the aqueous cleavage of the Si-C bond of Si(OH)2F-CH3 (a cluster model of a low-k organosilicate) by OH⁻, 3 further explicit waters, etchant at 1 mol/L, associative path
functional: ωB97M-V/SMD//B3LYP-D4
remark: this method missed its lab check
Gibbs energy of the reactant complex relative to the separated reactants (25 °C): -13.6 kJ/mol
Gibbs energy of the first transition state relative to the separated reactants (Si-O forms and H transfer, 25 °C): 37.3 kJ/mol
Gibbs energy of the intermediate relative to the separated reactants (adduct, 25 °C): 2.1 kJ/mol
Gibbs energy of the second transition state relative to the separated reactants (Si-C breaks and 2 H transfers, 25 °C): 121.6 kJ/mol
Gibbs energy of the product complex relative to the separated reactants (25 °C): -106.5 kJ/mol

the aqueous cleavage of the Ge-O bond of Ge(OH)F2-OGe(OH)3 (a cluster model of GeO2) by HF with H3O⁺, 3 further explicit waters, etchant at 1 mol/L, its parts already together, associative path
functional: r2SCAN-D4/SMD//B3LYP-D4
remark: this method missed its lab check
Gibbs energy of the reactant complex relative to the separated reactants (25 °C): 19.5 kJ/mol
Gibbs energy of the first intermediate relative to the separated reactants (adduct, 25 °C): -14.8 kJ/mol
Gibbs energy of the second transition state relative to the separated reactants (Ge-O forms, 25 °C): 9.2 kJ/mol
Gibbs energy of the second intermediate relative to the separated reactants (adduct, 25 °C): -20.5 kJ/mol
Gibbs energy of the third intermediate relative to the separated reactants (adduct, 25 °C): -22.7 kJ/mol
Gibbs energy of the fourth transition state relative to the separated reactants (Ge-O breaks and H transfer, 25 °C): 5.5 kJ/mol

aq. HO$_{2}$⁻ oxidation of SiH$_{2}$(OH)-Si(OH)$_{3}$ (Si-Si bond, Si cluster model), 3 further explicit waters, etchant at 1 mol/L, multistep oxidation
functional: r2SCAN-D4/SMD//B3LYP-D4
remark: this method missed its lab check
Gibbs energy of the reactant complex relative to the separated reactants (25 °C): -27.0 kJ/mol
Gibbs energy of the first transition state relative to the separated reactants (Si-O forms and H transfer, 25 °C): -6.9 kJ/mol
Gibbs energy of the intermediate relative to the separated reactants (adduct, 25 °C): -19.3 kJ/mol
Gibbs energy of the second transition state relative to the separated reactants (Si-O forms, Si-Si breaks, O-O breaks and H transfer, 25 °C): -12.8 kJ/mol
Gibbs energy of the product complex relative to the separated reactants (25 °C): -599.7 kJ/mol

reaction in which the F⁻ anion in water splits the Si–N bond of Si(OH)-NH at one vertex of a Si$_{4}$(NH)$_{6}$ cage mimicking silicon nitride (all other vertices bearing H), 3 further explicit waters, etchant at 1 mol/L, associative path
functional: PBE0-D3(BJ)/SMD//B3LYP-D4
remark: this method missed its lab check
Gibbs energy of the reactant complex relative to the separated reactants (25 °C): 9.5 kJ/mol
Gibbs energy of the first transition state relative to the separated reactants (Si-F forms, 25 °C): 47.6 kJ/mol
Gibbs energy of the first intermediate relative to the separated reactants (adduct, 25 °C): 33.4 kJ/mol
Gibbs energy of the second transition state relative to the separated reactants (H transfer, 25 °C): 46.1 kJ/mol
Gibbs energy of the second intermediate relative to the separated reactants (adduct, 25 °C): 41.1 kJ/mol
Gibbs energy of the third transition state relative to the separated reactants (Si-N breaks, 25 °C): 46.0 kJ/mol

rupture of the Si–N linkage of SiF₃–NHSi(OH)₃ (a molecular model of silicon nitride) by HF and H₃O⁺ acting together in water, explicit solvation by 3 extra waters, 1 molar etchant in preassociated form, associative channel
functional: r2SCAN-D4/SMD//B3LYP-D4
remark: this method missed its lab check
Gibbs energy of the reactant complex relative to the separated reactants (25 °C): 19.8 kJ/mol
Gibbs energy of the first transition state relative to the separated reactants (Si-F forms and H transfer, 25 °C): 33.7 kJ/mol
Gibbs energy of the first intermediate relative to the separated reactants (adduct, 25 °C): 14.6 kJ/mol
Gibbs energy of the second transition state relative to the separated reactants (H transfer, 25 °C): 17.8 kJ/mol
Gibbs energy of the second intermediate relative to the separated reactants (adduct, 25 °C): -21.2 kJ/mol
Gibbs energy of the third transition state relative to the separated reactants (Si-O forms and H transfer, 25 °C): -11.0 kJ/mol

Ge–Si scission in SiGe by F⁻(aq) with NH$_{4}$⁺(aq) (cluster model: GeH$_{2}$(SiH$_{3}$)-SiH$_{3}$), 3 further explicit waters, etchant at 1 mol/L, its parts already together, direct path with no adduct
functional: PBE0-D3(BJ)/SMD//B3LYP-D4
remark: this method missed its lab check
Gibbs energy of the reactant complex relative to the separated reactants (25 °C): 28.6 kJ/mol
Gibbs energy of the first transition state relative to the separated reactants (Ge-F forms, Ge-O forms and Ge-Si breaks, 25 °C): 175.8 kJ/mol
Gibbs energy of the intermediate relative to the separated reactants (with the bond broken and a new group on the center, 25 °C): 174.9 kJ/mol
Gibbs energy of the second transition state relative to the separated reactants (H transfer, 25 °C): 172.8 kJ/mol
Gibbs energy of the product complex relative to the separated reactants (25 °C): 73.3 kJ/mol

the aqueous cleavage of the Si-N bond of SiF3-NHSiH3 (a cluster model of silicon nitride) by NH3, 3 further explicit waters, etchant at 1 mol/L, associative path
functional: ωB97M-V/C-PCM//B3LYP-D4
remark: this method missed its lab check
Gibbs energy of the reactant complex relative to the separated reactants (25 °C): 49.7 kJ/mol
Gibbs energy of the first intermediate relative to the separated reactants (adduct, 25 °C): -32.7 kJ/mol
Gibbs energy of the second transition state relative to the separated reactants (H transfer, 25 °C): 4.9 kJ/mol
Gibbs energy of the second intermediate relative to the separated reactants (adduct, 25 °C): -17.1 kJ/mol
Gibbs energy of the third transition state relative to the separated reactants (Si-N forms, 25 °C): 13.8 kJ/mol
Gibbs energy of the third intermediate relative to the separated reactants (adduct, 25 °C): -36.4 kJ/mol

aqueous oxidation of the Si-Si bond of SiH(GeH3)2-SiH3 (a cluster model of SiGe) by HO2⁻, 3 further explicit waters, etchant at 1 mol/L, multistep oxidation
functional: LC-ωPBE-D3(BJ)/SMD//B3LYP-D4
remark: this method missed its lab check
Gibbs energy of the reactant complex relative to the separated reactants (25 °C): 30.9 kJ/mol
Gibbs energy of the first transition state relative to the separated reactants (Si-O forms, 25 °C): 41.3 kJ/mol
Gibbs energy of the intermediate relative to the separated reactants (with the bond whole, 25 °C): 26.3 kJ/mol
Gibbs energy of the second transition state relative to the separated reactants (Si-O forms, Si-Si breaks and O-O breaks, 25 °C): 83.3 kJ/mol
Gibbs energy of the product complex relative to the separated reactants (25 °C): -471.6 kJ/mol